* aqueous cleavage of the Si-O bond of Si(OH)2-O in the ring Si(OH)2O(SiH2O) (a cluster model of strained SiO2) by acid hydrolysis with H3O⁺, with 3 extra explicit water molecules and 1 M etchant, via an associative route: r2SCAN-D4/SMD//B3LYP-D4 (remark: this method missed its lab check; probably too high, as the hydronium must stay beside the bond) Gibbs free energy barrier at 25 °C (largest rise from the reactants or any preceding minimum) 45.9 kJ mol⁻¹, log10 of the Eyring rate constant per bond (s⁻¹) at 25 °C and 1 M etchant 4.8
* alpha-quartz SiO2, B-on-Si substitution complexed with a N-on-O substitution, charge -1, spin 1/2, about C1 symmetry, nucleus: O with 1 B at 1.47 Å and 1 Si at 1.58 Å, 2.42 Å from the atom with the most spin: PBEsol on HSE06 geometries isotropic hyperfine interaction with the oxygen-17 nucleus -20.3 MHz, electron–nuclear dipolar coupling constant T for ¹⁷O (A∥ = A_iso + 2T) -8.74 MHz, eQV_zz/h at the ¹⁷O nucleus -5.69 MHz, N↑ − N↓ in the atom's Voronoi cell 0.053 electrons
* a-InZnO (In:Zn = 5:1), In atom (bonded to 5 O at 2.08 to 2.28 Å) (the lower in coupling of 2 such), defect-free, melt-quenched sample 1: r2SCAN with semicore states (remark: such values missed their lab check, which had only other elements; a learned potential made the glass) ¹¹⁵In quadrupolar coupling constant C_Q -275 MHz
* amorphous InGaZnO_x (In/Ga/Zn molar ratio 2/1/3), O atom (neighbours Zn at 1.90 Å (which has 4 O), Zn at 1.92 Å (5 O), In at 2.17 Å (6 O), Zn at 2.50 Å (5 O)), defect-free, melt-quenched sample 1: LAK ΔSCF on r2SCAN geometries (remark: not checked against measurements; a learned potential made the glass) O 1s core-level binding energy shift relative to the O average in the defect-free film -1.17 eV
* 4H-SiC in P63mc, Mg on C's site, 4H polytype, quasi-cubic (k) C site, neutral, Mg relaxed off the site, like an interstitial beside a vacancy: HSE06 hybrid DFT (remark: from a small supercell, whose images affect the defect strongly) on-site force constant of Mg along the softest direction 15.4 eV/Å², Mg self-force constant in the principal direction of intermediate stiffness 22.3 eV/Å², on-site spring constant k_max of magnesium in the direction of greatest stiffness 22.4 eV/Å²
* monoclinic HfO2 in P21/c, Si on Hf's site next to interstitial H, charge -1, C1 symmetry, local vibrational mode: the 5th highest of 6, a bend or wag of H across its bond to Si: r2SCAN meta-GGA mode kinetic energy fraction on the defect H 0.48, mode kinetic energy fraction on O at 1.63 Å from the defect's Si 0.23, mode kinetic energy fraction on the defect Si 0.08, mode kinetic energy fraction on O at 1.66 Å from the defect's Si 0.08, mode kinetic energy fraction on O at 1.64 Å from the defect's Si 0.07
* clean ruthenium (0001) surface, reaction [C2H5O]* + Ru(PhEt)(Et-chd) → [C2H5O]Ru(PhEt)* + Et-chd (Ru(PhEt)(Et-chd) = (1-ethyl-1,4-cyclohexadiene)(ethylbenzene)ruthenium) at a full inhibitor layer of ethanol (bound by EtOH → C2H5O* + ½ H2; 5.7 per nm²), supercell area 1.57 nm², p_gas = 10 Pa: transition-state theory on r2SCAN+rVV10 (remark: not checked against measurements; from a constrained structure, not a true saddle; the products lie above the transition state; with estimated vibrations) Arrhenius activation energy Ea with the adsorbed state as initial state, T = 250 °C 2.19 eV, log10 A (s⁻¹), reaction from the adsorbed state, 250 °C 15.0, log10 of the surface reaction rate constant relative to the adsorbed state, k in s⁻¹, T = 250 °C -6.1, log10 of the reactive uptake coefficient at 250 °C -26.8
* amorphous InGaZnO4 with 6.9 OH per nm², surface Ga atom (bonded to 5 O; 4.4 Å below the adsorbate-free surface's top heavy atom) beside reacted GaCl3 (split into Cl2Ga (on O) and Cl (on Zn)), coverage 0.86 per nm²: HSE06 ΔSCF on r2SCAN+rVV10 geometries (remark: its lab check passed, but had no case like this; one small patch, and a learned potential made the glass; the surface is metastable, as it has a lower form; its calibration, in a metal, may not carry over; other products may be lower) binding energy Eb of the gallium 2p3/2 level with respect to the vacuum level of the surface without adsorbates (calibrated to one measured line) 1122.06 eV
* adsorbed HBr on bare Mo(110), molecular adsorption, coverage 0.89 nm⁻²: RPA@PBEsol//r2SCAN+rVV10 (remark: not checked against measurements; at best metastable, as a reacted form is lower in r2SCAN+rVV10) adsorption energy, defined as E(adsorbate/surface) − E(surface) − E(free adsorbate) -0.33 eV
* AlN(10-10), with one NH2 on each top Al and one H on each top N, reaction N-AlMe2* + H → N-AlMe* + CH4 (ligand's removal by a hydrogen atom; following N-H* + AlMe3 → N-AlMe2* + CH4; the grafted Al is bonded to one N and one NH2 of the surface), 0.93 nm² cell: RPBE//r2SCAN+rVV10 (remark: not checked against measurements) binding energy before reaction (negative if bound) -0.02 eV, reaction energy from separated reactants to separated products -1.74 eV, reaction energy excluding product desorption (separated reactants to adsorbed products) -1.61 eV, desorption energy of the gaseous product -0.13 eV
* A-type La2O3, N-on-O substitution complexed with a La vacancy, net charge +2, at the O lattice position having 4 La atoms 2.37 to 2.45 Å away: r2SCAN meta-GGA (remark: such values missed their lab check) initial-state ΔBE(O 1s) vs. defect-free crystal (single atom at r = 6.2 Å from defect center) 0.37 eV
* Cl/Si(001)-(2×1), reaction SiH4(g) + Cl* → H* + SiH3Cl(g) (exchange with a surface group; the two bonds swap partners) at a surface Ge atom next to Si, 2.36 nm² surface cell: transition-state theory on r2SCAN+rVV10 (remark: not checked against measurements; other bonds change too) log rate (base 10, s⁻¹ per free site) with the gas at 1 Torr as the initial state, at 400 °C -6.8, log rate (base 10, s⁻¹ per free site) with the gas at 1 Torr as the initial state, at 600 °C -4.6, log rate (base 10, s⁻¹ per free site) with the gas at 1 Torr as the initial state, at 800 °C -3.1, log rate (base 10, s⁻¹ per free site) with the gas at 1 Torr as the initial state, at 1000 °C -2.0
* amorphous InGaZnO_x (In/Ga/Zn molar ratio 2/3/1), Ga atom (neighbours O at 1.81, 1.81, 1.83 and 1.94 Å; nearest metal Zn at 2.79 Å; 2.73 Å from the defect) at an O vacancy (charge +2; the missing O was bonded to 2 Ga and 1 Zn; nearest metals Zn at 1.6 Å, Ga at 2.4 Å, Ga at 2.7 Å, Zn at 3.5 Å and Ga at 3.5 Å): LAK on r2SCAN geometries (remark: such values missed their lab check; a learned potential made the glass) gallium-71 quadrupolar coupling C_Q 24.7 MHz, quadrupolar asymmetry 0.54
* otherwise clean Si(001)-2×1 with in-plane strain ε∥ = +3.0%, reaction GeH3* → GeH2* + H* (decomposition of an adsorbed fragment; the group's H moves to a surface Si atom that is two bonds from its site, and its Ge atom bonds to a surface Si atom that is bonded to its site) at the two atoms of one dimer (Si-GeH3 and Si-H), 2.51 nm² surface cell: rev-vdW-DF2//r2SCAN+rVV10 (remark: not checked against measurements; a bare dimer is flat rather than buckled in some state; on this stretched face a flat dimer may be lower; the path was followed in a higher electronic state) reaction energy (ΔE_rxn) 0.03 eV
* antiparallel (AP) bilayer ZrSe2 at 50% of the sliding displacement from AbC/AcB to AbC/BaC, under -2% biaxial strain, stacking listed bottom to top, anions in uppercase: optB86b-vdW (remark: not checked against measurements; rough, as the gap is nearly or fully closed; sensitive to the choice of valence shells) total energy relative to the AbC AcB stacking 12.52 meV per unit cell, vdW gap d_vdW (atomic plane to atomic plane) 3.143 angstrom
* MgO, Pt-on-Mg substitution, charge q = 0, 2S = 2, n_def = 1×10²⁰ cm⁻³: HSE06 (partly with r2SCAN force constants) + T-matrix and Boltzmann transport (remark: the same calculation in r2SCAN missed its lab check; leaves out scattering by the defect's spin or reorientation) ⟨τph-def⁻¹⟩ at 2 THz (IFC perturbation only) 0.16 ns⁻¹, ⟨τph-def⁻¹⟩ at 3 THz (IFC perturbation only) 0.86 ns⁻¹, ⟨τph-def⁻¹⟩ at 4 THz (IFC perturbation only) 2.9 ns⁻¹, ⟨τph-def⁻¹⟩ at 6 THz (IFC perturbation only) 14 ns⁻¹, ⟨τph-def⁻¹⟩ at 8 THz (IFC perturbation only) 45 ns⁻¹, ⟨τph-def⁻¹⟩ at 12 THz (IFC perturbation only) 120 ns⁻¹
* O vacancy in amorphous In–Ga–Zn–O with a cation ratio In:Ga:Zn of 2:1:1, Fermi level at the conduction band edge, relative to ½O2: r2SCAN meta-GGA (remark: a learned potential made the glass; not checked against measurements) std. dev. over samples of the combined lowest formation energy and long-range migration barrier, charge +2 0.21 eV
* rutile MgF2, W-on-Mg substitution, μi = μi(pure element) for every species: HSE06 hybrid DFT (remark: a hybrid suits this metal reservoir poorly; not checked against measurements) formation energy in the 0 charge state with the Fermi level at the valence band maximum 9.17 eV, formation energy in the -2 charge state with the Fermi level at the valence band maximum 27.57 eV
* SiCl2* on CO-precovered Rh(111), 7.9 CO nm⁻², surface cell area 1.01 nm²: RPBE//rev-vdW-DF2 (remark: the same calculation in rev-vdW-DF2 missed its lab check on clean surfaces) energy of adsorption (negative = exothermic) -1.42 eV, ΔΔE_ads vs. clean surface (positive = weaker binding) 1.11 eV
* In-substituted m-phase ZrO2 (P21/c) with an In cation fraction of 6.25% and a compensating O-vacancy fraction of 1.56%, -2% biaxial strain relative to the polar phase's (001) plane, lowest-energy orientation for this phase, one Zr30In2O63 SQS cell: DFT (PBEsol) (remark: not checked against measurements) pseudocubic short-axis length 4.959 angstrom, second-longest pseudocubic lattice parameter 5.152 angstrom, longest pseudocubic lattice parameter 5.385 angstrom
* TaCl5 on unpassivated NiSi(010) in Pnma notation (short axis = b), molecular adsorption, coverage 0.89 nm⁻²: vdW-DF2 (remark: the thin slab distorts; the surface is metastable, as it has a lower form; at best metastable, as a reacted form is lower in r2SCAN+rVV10) shortest bond from adsorbate Ta to surface Ni 2.69 angstrom
* pair of neutral C and K atoms in vacuum, lowest electronic state found, unrestricted calculation: scalar-relativistic r2SCAN mean-square total spin ⟨S²⟩ at a distance of 0.1 Å 0.75, mean-square total spin ⟨S²⟩ at a distance of 0.125 Å 0.75, mean-square total spin ⟨S²⟩ at a distance of 0.15 Å 0.75, mean-square total spin ⟨S²⟩ at a distance of 0.2 Å 0.75, mean-square total spin ⟨S²⟩ at a distance of 0.25 Å 0.75, mean-square total spin ⟨S²⟩ at a distance of 0.3 Å 0.75
* clean copper (111) surface, reaction CoCp2 → Co(C5H5)* + C5H5* (CoCp2 = bis(cyclopentadienyl)cobalt) at a full inhibitor layer of aniline (bound by aniline → C6H6N* + ½ H2; 5.4 per nm²), less one molecule per cell,, 1.48 nm² supercell: optB88-vdW//r2SCAN+rVV10 (remark: not checked against measurements; a surface atom is drawn up, over an unknown barrier; from a constrained structure, not a true saddle) transition-state energy relative to the separated reactants 3.05 eV, activation energy Ea referenced to the adsorbed state 4.01 eV, ETS(inhibited) − ETS(uninhibited), each at its best site 2.43 eV
* amorphous InGaZnO_x (In/Ga/Zn molar ratio 1/1/4), O atom (bonded to 1 In, 1 Ga and 1 Zn; 3.72 Å from the defect) at an O vacancy holding one H (charge -1; as H on metal; the missing O was bonded to 1 Ga and 2 Zn; nearest metals Zn at 1.6 Å, Zn at 1.7 Å, Zn at 2.1 Å, Zn at 2.2 Å and Zn at 3.3 Å): LAK on r2SCAN geometries (remark: such values missed their lab check; a learned potential made the glass; it may ionize in a larger cell; metals trap two of the electrons, and in HSE06 such forms are almost never as stable as charge +1; includes a lasting rearrangement of the glass) ¹⁷O quadrupole coupling constant (C_Q) 4.49 MHz